Simulation summary

FeSrP (P4/nmm, #129) | r2SCAN+rVV10 | E_form: -0.73 eV per atom
In2AgS3Br (Imm2, #44), temperature: 300 | DFT (r2SCAN) | highest principal lattice thermal conductivity (LTC) at 300 K from an r2SCAN phonon BTE calculation: 1.06 W/m·K | r2SCAN BTE phonon thermal conductivity κph in the direction of poorest heat conduction at 300 K: 0.89 W/m·K | anisotropy factor κ_lat(max)/κ_lat(min) at T = 300 K from the BTE with the r2SCAN meta-GGA: 1.19 | direction-averaged phonon thermal conductivity of the isotopically pure crystal at 300 K from the Boltzmann transport equation with r2SCAN: 0.97 W/m·K | average frequency-normalised phonon broadening at 300 K at the r2SCAN level: 5.2 % | r2SCAN coherence fraction κC/(κP + κC) at 300 K: 22 %